First-principles data

Compound  Space group  System  Functional  First inflection point of the S K-edge with a full core hole [eV]  S K-edge first-peak energy with a full core hole [eV]  X-ray absorption cross section at the first maximum of the sulfur K edge in the full-core-hole approximation [Mb]  Energy of the strongest S K-edge peak (full core hole) [eV]
Sc2S3 (scandium sesquisulfide)  R-3c, No. 167  element: S, hole: whole  r2SCAN, with a whole hole  2470.2  2472.6  0.117  2477.6
wurtzite mercuric sulfide  P6_3mc, No. 186  element: S, hole: whole  r2SCAN, with a whole hole  2470.4  2471.0  0.179  2471.0